We ran r2SCANh on tetragonal Ag6GeP12Sn9 [I-4] and found that its total magnetic moment per atom is 0.00 Bohr magnetons per atom.
When tetragonal Bi2F2O4Zr [I4/mmm] is calculated with HSE06, the total magnetic moment per atom is 0.00 Bohr magnetons per atom.
We ran r2SCAN+rVV10 on Rb2Pd3PtSe6 [P-3m1] and found that its total magnetic moment per atom is 0.00 Bohr magnetons per atom.
We ran r²SCAN on GaGe2Si4As [I-42m] and found that its total magnetic moment per atom is 0.00 Bohr magnetons per atom.
When trigonal Ca3O4Y [P-31m] is calculated with r²SCAN, the total magnetic moment per atom is 0.00 Bohr magnetons per atom.
We ran r²SCAN on tetragonal Hg4Rb [I4/mmm] and found that its total magnetic moment per atom is 0.00 Bohr magnetons per atom.
We ran r²SCAN on orthorhombic Cs2Cu2GeTe4 [Ibam] and found that its total magnetic moment per atom is 0.00 Bohr magnetons per atom.
When Ti2MoSi2N6 [P63/mmc] is calculated with r²SCAN (remark: the magnetic order is undecided), the total magnetic moment per atom is 0.12 Bohr magnetons per atom.
When monoclinic tetraarsenic tetrasulfide [C2/c] is calculated with r2SCAN+rVV10, the total magnetic moment per atom is 0.00 Bohr magnetons per atom.
When orthorhombic GaIn4N5 [Pna21] is calculated with r2SCAN+rVV10, the total magnetic moment per atom is 0.00 Bohr magnetons per atom.
We ran r2SCAN+rVV10 on monoclinic Se3Te3 [Cm] and found that its total magnetic moment per atom is 0.00 Bohr magnetons per atom.
When Hf3ZrO [Cm] is calculated with r²SCAN, the total magnetic moment per atom is 0.00 Bohr magnetons per atom.
When orthorhombic Li2SiSrTe4 [Pnma] is calculated with r2SCAN+rVV10, the total magnetic moment per atom is 0.00 Bohr magnetons per atom.
We ran r2SCAN+rVV10 on triclinic CdCu2P8 [P1] and found that its total magnetic moment per atom is 0.00 Bohr magnetons per atom.
We ran r²SCAN on tetragonal dizirconium carbide [P42/mnm] and found that its total magnetic moment per atom is 0.00 Bohr magnetons per atom.
When tetragonal HfPt2S4 [I41/a] is calculated with r2SCAN+rVV10, the total magnetic moment per atom is 0.00 Bohr magnetons per atom.